Q: What does a collision-limit estimate on ωB97M(2)//PBE0-D3(BJ) with Lindemann falloff give for the gas-phase reaction CF2C(OH)CHC(CF3)OH → CF3C(O)CHC(CF2)OH + H (remark: not checked against measurements)?
A: The log k upper limit (base 10, k in s⁻¹) at 300 °C and 100 Pa N$_{2}$ is -10.2.

Task: estimate the result of a collision-limit estimate on r2SCAN-D4//PBE0-D3(BJ) with Lindemann falloff for the gas-phase reaction CH3CH2N(CH3)CH3 → CH3CH2NCH3 + CH3 (remark: not checked against measurements).
Answer: log k upper limit (base 10, k in s⁻¹) at 300 °C and 100 Pa N$_{2}$ -6.7